Within DFT-r2SCAN, NiPb2F6 (#64) is found to have a magnetic moment of 0.22 Bohr magnetons per atom.
WMoCo6 (P-6m2) was studied in DFT-PBEsol, where its magnetic moment equals 0.19 Bohr magnetons per atom.
Within PBE+U, Ni2FeK3F9 (#194) is found to have a magnetic moment of 0.00 Bohr magnetons per atom.
Within DFT (LDA), MnFe2CoNi8 (P4/mmm) (-4.5% uniaxial strain along [001]) is found to have a magnetic moment of 1.23 Bohr magnetons per atom.
MoEu2B2 (#62) was studied in PBE+U, where its magnetic moment equals 2.85 Bohr magnetons per atom.
AlGaGd2O6 (#8) was studied in LAK, where its magnetic moment equals 1.40 Bohr magnetons per atom.
Na6MnAs4 (P63mc) was studied in DFT-PBE, where its magnetic moment equals 0.09 Bohr magnetons per atom.
Within DFT-PBEsol, Ni3CdCs4F12 (#166) (+3.6% biaxial strain in the (0001) plane) is found to have a magnetic moment of 0.30 Bohr magnetons per atom.
AgCo (#194) was studied in DFT-PBE, where its magnetic moment equals 0.86 Bohr magnetons per atom.
hcp Co (-1.5% biaxial strain in the (0001) plane) was studied in DFT-PBE, where its magnetic moment equals 1.57 Bohr magnetons per atom. As measured, unstrained Co (P63/mmc) has a saturation moment per atom of 1.7 μB (bulk).
Within DFT (LDA), Zn2NdSi2 (#139) (at 2 GPa) is found to have a magnetic moment of 0.71 Bohr magnetons per atom.
Within DFT-PBE, VTiO4 (#26) is found to have a magnetic moment of 0.17 Bohr magnetons per atom.
Within rev-vdW-DF2, PbGeMo2Te6 (#146) (+3% biaxial strain in the (0001) plane) is found to have a magnetic moment of 0.41 Bohr magnetons per atom.
Ti3NbO8 (#12) (-1.2% uniaxial strain along [100]) was studied in revPBE (remark: doubtful: the run may have ended in a false, metastable or unconverged electronic or spin state), where its magnetic moment equals 0.00 Bohr magnetons per atom.
Within DFT-PBE, NiTiMg (#180) is found to have a magnetic moment of 0.32 Bohr magnetons per atom.
Within rSCAN, a free-standing 2D crystal of NbVS4 is found to have a magnetic moment of 0.33 Bohr magnetons per atom.